Computed values

Formula  Case  Method  Remark  Isotropic ⁶⁷Zn hyperfine coupling [MHz]  Principal ⁶⁷Zn hyperfine value (smallest in size) [MHz]  Principal ⁶⁷Zn hyperfine value (middle in size) [MHz]  Principal ⁶⁷Zn hyperfine value (largest in size) [MHz]
amorphous oxide with a metal composition of In:Ga:Zn = 1:1:4  Zn atom (neighbours O at 1.97, 1.98, 1.99 and 2.01 Å; nearest metal Ga at 2.83 Å; 5.25 Å from the defect) at an O vacancy with one H 2.2 Å away (charge 0; as H on metal; the missing O was bonded to 4 Zn; the metals nearest to the vacant site are Zn at 1.5 Å, Zn at 2.3 Å, Zn at 2.9 Å, Zn at 3.1 Å and Zn at 3.2 Å)  DFT (r2SCAN)  not checked against measurements; a learned potential made the glass; it may ionize in a larger cell; the isotropic part lacks core polarization; this form is never the stable one in HSE06  29.2  28.5  28.6  30.4
amorphous-phase InGaZnO₄  Zn atom (neighbours O at 1.89, 1.91 and 2.05 Å; H at 1.82 Å; nearest metal Zn at 3.17 Å; 1.82 Å from the defect) at an O vacancy with one H 2.7 Å away (charge 0; as H on metal; the missing O was bonded to 1 In, 1 Ga and 1 Zn; the metals nearest to the vacant site are In at 2.0 Å, Zn at 2.1 Å, Zn at 2.3 Å, Zn at 3.1 Å and In at 3.2 Å)  HSE06 on r2SCAN geometries  not checked against measurements; a learned potential made the glass; the structure isn't a minimum in HSE06; it may ionize in a larger cell; the isotropic part lacks core polarization; this form is never the stable one in HSE06  11.2  8.8  9.5  15.4